Relaxed structures from a DFT study of Zr on Al's site in Al4Sb3As (P-43m)

They can include metastable forms and reference structures, such as a clean host or a free molecule. Learned potentials proposed many of the starting structures, and made any amorphous part.

A periodic cell (Al23As6Sb18Zr, charge -3, net moment 2 μB), relaxed in HSE06:
48
Lattice="-6.0351 -6.0351 6.0351 -6.0351 6.0351 6.0351 -6.0351 0 -12.0703" pbc="T T T"
Al -7.159 -1.224 -10.34
Sb -9.063 0.024 -9.002
Al -7.441 1.502 -7.517
Al -10.557 -1.451 -7.412
As -6.039 -0.016 -6.056
As -12.068 0.007 -6.015
Sb -8.993 2.989 -5.968
Sb -9.185 -3.116 -5.88
Zr -11.236 -5.194 -5.189
Al -7.51 -1.489 -4.616
Al -10.621 1.446 -4.551
Al -4.603 1.433 -4.608
Al -13.472 -1.448 -4.518
Sb -11.972 -3.122 -3.132
Sb -5.994 -2.986 -2.989
Sb -9.033 -0.007 -2.996
Sb -15.044 0.057 -3.02
Sb -2.967 0.149 -2.987
Sb -12.026 2.935 -2.87
Al -10.679 -1.482 -1.495
Al -10.535 4.607 -1.451
Al -4.443 -1.457 -1.43
Al -16.489 -1.435 -1.419
Al -7.464 1.481 -1.441
Al -13.571 1.478 -1.321
As -6.002 -0.005 -0.058
Sb -9.068 -2.987 -0.002
As -12.084 -0.032 0.043
Sb -9.006 3.036 0.067
Al -7.477 -1.393 1.422
Al -4.559 1.416 1.416
Al -10.622 1.448 1.462
Al -7.447 4.622 1.543
Al -13.57 -1.398 1.551
Sb -15.226 0.126 2.928
Sb -12.048 -2.995 3.025
Sb -5.967 -2.899 2.952
Sb -5.919 3.003 3.013
Sb -9.021 0.049 3.054
Al -13.576 1.451 4.537
Al -7.34 -4.351 4.647
Al -10.628 -1.404 4.611
Al -7.456 1.542 4.646
As -6.641 5.428 5.355
As -12.109 0.041 6.038
Sb -9.067 -2.943 6.068
Sb -8.93 3.108 6.222
Al -10.602 1.477 7.454

A periodic cell (Al23As6Sb18Zr, charge -2, net moment 1 μB), relaxed in HSE06 with forces of up to 0.14 eV/Å left:
48
Lattice="-6.0351 -6.0351 6.0351 -6.0351 6.0351 6.0351 -6.0351 0 -12.0703" pbc="T T T"
Sb -9.014 0.041 -9.052
Al -7.381 1.497 -7.526
Al -10.487 4.48 -7.487
Al -10.542 -1.434 -7.448
As -12.052 0.006 -6.019
As -5.995 0.01 -6.04
Sb -8.956 2.973 -5.988
Sb -9.119 -3.038 -5.909
Zr -11.108 -4.997 -5.1
Al -7.473 -1.445 -4.607
Al -10.597 1.447 -4.568
Al -4.559 1.445 -4.578
Al -13.48 -1.448 -4.519
Al -13.523 4.476 -4.456
Sb -11.932 -3.049 -3.1
Sb -6.015 -2.981 -2.993
Sb -15.065 0.034 -2.975
Sb -9.021 0.003 -2.993
Sb -2.941 0.133 -2.949
Sb -12.009 2.98 -2.922
Al -10.647 -1.439 -1.454
Al -4.499 -1.434 -1.455
Al -10.522 4.66 -1.473
Al -7.459 1.493 -1.444
Al -13.548 1.505 -1.35
Sb -9.058 -2.984 0.006
As -12.077 0.008 0.038
As -6.012 -0.001 -0.045
Sb -9.036 3.042 0.036
Al -7.476 -1.411 1.434
Al -4.558 1.428 1.396
Al -13.559 -1.371 1.534
Al -10.624 1.469 1.466
Al -7.484 4.609 1.526
Sb -15.182 0.184 2.926
Sb -12.051 -2.988 3.008
Sb -5.996 -2.922 2.997
Sb -9.038 0.031 3.036
Sb -5.967 2.974 2.989
Al -10.649 -1.398 4.604
Al -13.555 1.461 4.57
Al -7.454 1.483 4.616
Al -7.354 -4.391 4.712
As -6.501 5.472 5.574
Sb -9.079 -2.925 6.059
As -12.127 0.023 6.059
Sb -9.082 2.963 6.11
Al -10.669 1.418 7.522

A periodic cell (Al23As6Sb18Zr, charge +1), relaxed in DD-RSH-CAM with forces of up to 0.13 eV/Å left:
48
Lattice="-6.0351 -6.0351 6.0351 -6.0351 6.0351 6.0351 -6.0351 0 -12.0703" pbc="T T T"
Al -7.494 1.444 -7.481
Sb -8.993 -2.94 -6.035
As -12.068 0.013 -6.033
As -6.023 0.028 -6.044
Sb -9.05 3.02 -6.033
Zr -10.67 -4.674 -4.656
Al -7.435 -1.393 -4.551
Al -10.617 1.45 -4.587
Al -4.585 1.466 -4.593
Sb -6.023 -3.009 -3.015
Sb -12.047 -2.949 -2.965
Sb -15.081 0.003 -3.006
Sb -9.044 0.024 -3.013
Sb -3.045 -0.012 -3.048
Sb -12.07 3.018 -3.024
Al -10.57 -1.396 -1.394
Al -4.588 -1.445 -1.446
Al -13.495 1.441 -1.449
Al -7.475 1.467 -1.446
Al -10.642 4.572 -1.428
Sb -9.036 -3.006 0.021
As -12.058 0.024 0.025
As -6.039 -0.002 -0.013
Sb -9.054 3.017 0.003
Al -13.493 -1.459 1.436
Al -4.592 1.436 1.423
Al -7.489 4.586 1.443
Al -7.468 -1.438 1.459
Al -10.603 1.458 1.471
Sb -12.056 -3.009 3.023
Sb -6.029 -3.019 3.022
Sb -9.043 -0.003 3.026
Sb -3.021 0.009 3.007
Sb -6.051 2.984 2.98
Sb -15.012 -0.014 3.102
Al -7.54 -4.576 4.529
Al -4.58 4.521 4.525
Al -10.607 -1.444 4.594
Al -4.607 -1.428 4.577
Al -13.46 1.488 4.646
Al -7.486 1.452 4.588
As -6.166 5.899 5.9
Sb -9.047 -3.019 6.041
Sb -9.089 2.986 6.027
As -12.056 -0.012 6.056
Al -7.484 -1.432 7.468
Al -10.626 1.435 7.499
Al -7.548 4.525 7.49

A periodic cell (Al23As6Sb18Zr, charge -1, net moment 2 μB), relaxed in DD-RSH-CAM:
48
Lattice="-6.0351 -6.0351 6.0351 -6.0351 6.0351 6.0351 -6.0351 0 -12.0703" pbc="T T T"
Sb -9.028 0.036 -9.072
Al -10.554 -1.429 -7.455
Al -7.448 1.498 -7.497
As -6.009 0.038 -6.058
Sb -8.998 -2.952 -5.974
As -12.055 0.001 -6.021
Sb -9.025 3.024 -6.006
Zr -10.88 -4.753 -4.866
Al -7.424 -1.399 -4.581
Al -10.607 1.456 -4.578
Al -4.587 1.474 -4.612
Al -13.482 -1.441 -4.526
Sb -3.042 0.018 -3.052
Sb -11.987 -2.962 -2.975
Sb -6.033 -3.004 -2.994
Sb -15.079 0.023 -2.972
Sb -9.033 0.011 -3.006
Sb -12.039 3.022 -2.996
Al -10.563 4.645 -1.476
Al -4.56 -1.46 -1.45
Al -10.602 -1.399 -1.389
Al -13.503 1.493 -1.398
Al -7.471 1.466 -1.445
Sb -9.022 -2.996 0.016
As -12.066 0.031 0.048
As -6.026 -0.016 -0.022
Sb -9.062 3.018 0.001
Al -4.567 1.425 1.394
Al -13.542 -1.39 1.515
Al -7.46 -1.442 1.47
Al -10.617 1.471 1.479
Al -7.492 4.567 1.462
Sb -12.058 -3.004 3.019
Sb -6.001 -2.989 3.047
Sb -9.043 0.006 3.031
Sb -15.096 0.137 3.011
Sb -6.026 2.947 2.965
Al -7.523 -4.553 4.541
Al -4.562 4.483 4.525
Al -10.612 -1.444 4.605
Al -13.494 1.438 4.624
Al -7.468 1.443 4.607
As -6.321 5.718 5.752
Sb -9.026 -2.99 6.052
As -12.071 -0.02 6.074
Sb -9.103 2.946 6.056
Al -10.65 1.413 7.527
Al -7.546 4.487 7.512

A periodic cell (Al23As6Sb18Zr, net moment 1 μB), relaxed in DD-RSH-CAM with forces of up to 0.12 eV/Å left:
48
Lattice="-6.0351 -6.0351 6.0351 -6.0351 6.0351 6.0351 -6.0351 0 -12.0703" pbc="T T T"
Al -10.609 -1.405 -7.491
Al -7.468 1.467 -7.499
As -6.004 0.037 -6.058
Sb -8.982 -2.899 -6.038
Sb -9.036 3.017 -6.03
Zr -10.722 -4.66 -4.713
Al -13.514 -1.408 -4.567
Al -7.425 -1.38 -4.571
Al -10.612 1.458 -4.583
Al -4.571 1.463 -4.603
Sb -3.042 -0.014 -3.052
Sb -6.032 -3.007 -3.013
Sb -12.047 -2.913 -2.959
Sb -15.102 0.019 -2.994
Sb -9.042 0.02 -3.01
Sb -12.066 3.013 -3.01
Al -4.583 -1.455 -1.449
Al -10.591 -1.387 -1.388
Al -13.515 1.462 -1.427
Al -7.476 1.462 -1.446
Al -10.604 4.582 -1.442
Sb -9.029 -3.003 0.01
As -12.071 0.029 0.04
As -6.033 -0.009 -0.013
Sb -9.057 3.004 0.012
Al -4.576 1.435 1.409
Al -7.489 4.573 1.445
Al -13.498 -1.456 1.474
Al -7.468 -1.445 1.463
Al -10.613 1.458 1.478
Sb -12.042 -3.028 3.024
Sb -6.025 -3.01 3.038
Sb -9.047 -0.004 3.025
Sb -3.005 0.022 2.992
Sb -6.04 2.968 2.968
Sb -15.04 -0.007 3.061
Al -7.534 -4.589 4.536
Al -4.583 4.505 4.526
Al -10.604 -1.454 4.593
Al -13.492 1.461 4.611
Al -7.485 1.452 4.584
As -6.204 5.844 5.869
Sb -9.028 -3.005 6.047
As -12.07 -0.018 6.045
As -6.033 0.024 6.035
Sb -9.101 2.967 6.033
Al -10.65 1.429 7.504
Al -7.55 4.505 7.488

A periodic cell (Al23As6Sb18Zr, charge -3, net moment 2 μB), relaxed in DD-RSH-CAM:
48
Lattice="-6.0351 -6.0351 6.0351 -6.0351 6.0351 6.0351 -6.0351 0 -12.0703" pbc="T T T"
Al -7.167 -1.234 -10.345
Sb -9.061 0.027 -9.004
Al -7.438 1.503 -7.515
Al -10.554 -1.45 -7.411
As -6.039 -0.017 -6.055
As -12.068 0.006 -6.017
Sb -8.991 2.989 -5.966
Sb -9.189 -3.119 -5.873
Zr -11.235 -5.195 -5.191
Al -7.51 -1.488 -4.616
Al -10.621 1.445 -4.553
Al -4.603 1.432 -4.608
Al -13.471 -1.447 -4.517
Sb -11.967 -3.127 -3.138
Sb -5.993 -2.985 -2.989
Sb -9.033 -0.007 -2.995
Sb -15.044 0.058 -3.018
Sb -2.964 0.153 -2.983
Sb -12.024 2.936 -2.87
Al -10.68 -1.483 -1.496
Al -4.443 -1.457 -1.429
Al -16.489 -1.437 -1.417
Al -7.463 1.482 -1.44
Al -10.532 4.609 -1.449
Al -13.571 1.481 -1.32
As -6.002 -0.007 -0.059
Sb -9.07 -2.987 -0.001
As -12.085 -0.032 0.041
Sb -9.005 3.036 0.068
Al -7.476 -1.393 1.422
Al -4.56 1.415 1.414
Al -10.623 1.447 1.46
Al -7.446 4.624 1.543
Al -13.568 -1.395 1.552
Sb -15.231 0.132 2.922
Sb -12.047 -2.994 3.025
Sb -5.966 -2.898 2.952
Sb -5.918 3.003 3.013
Sb -9.02 0.05 3.054
Al -13.578 1.453 4.536
Al -10.628 -1.402 4.612
Al -7.455 1.541 4.646
Al -7.338 -4.349 4.651
As -6.646 5.422 5.355
As -12.113 0.042 6.036
Sb -9.067 -2.942 6.069
Sb -8.932 3.105 6.223
Al -10.606 1.473 7.453

A periodic cell (Al23As6Sb18Zr, charge -2, net moment 1 μB), relaxed in DD-RSH-CAM:
48
Lattice="-6.0351 -6.0351 6.0351 -6.0351 6.0351 6.0351 -6.0351 0 -12.0703" pbc="T T T"
Sb -9.008 0.041 -9.053
Al -10.545 -1.427 -7.455
Al -7.385 1.496 -7.519
Al -10.495 4.471 -7.495
As -12.054 0.007 -6.021
As -5.996 0.006 -6.04
Sb -8.96 2.977 -5.989
Sb -9.112 -3.027 -5.92
Zr -11.102 -4.997 -5.093
Al -7.47 -1.441 -4.599
Al -10.6 1.446 -4.57
Al -4.567 1.446 -4.577
Al -13.488 -1.443 -4.523
Al -13.531 4.467 -4.462
Sb -11.943 -3.038 -3.093
Sb -6.006 -2.981 -2.993
Sb -15.07 0.032 -2.971
Sb -9.021 0.01 -2.99
Sb -2.945 0.135 -2.951
Sb -12.011 2.985 -2.926
Al -4.498 -1.431 -1.454
Al -10.522 4.657 -1.47
Al -10.641 -1.435 -1.448
Al -13.544 1.503 -1.355
Al -7.455 1.493 -1.441
Sb -9.058 -2.982 0.015
As -12.078 0.008 0.036
As -6.012 -0.002 -0.043
Sb -9.029 3.045 0.037
Al -7.473 -1.409 1.437
Al -4.555 1.423 1.394
Al -13.555 -1.375 1.533
Al -10.622 1.468 1.461
Al -7.483 4.611 1.529
Sb -15.171 0.182 2.934
Sb -12.05 -2.984 3.016
Sb -5.996 -2.926 2.997
Sb -9.037 0.034 3.033
Sb -5.971 2.965 2.982
Al -10.643 -1.395 4.606
Al -13.548 1.469 4.577
Al -7.455 1.481 4.616
Al -7.355 -4.396 4.71
As -6.503 5.466 5.573
Sb -9.078 -2.931 6.055
As -12.128 0.019 6.057
Sb -9.09 2.955 6.106
Al -10.674 1.412 7.521
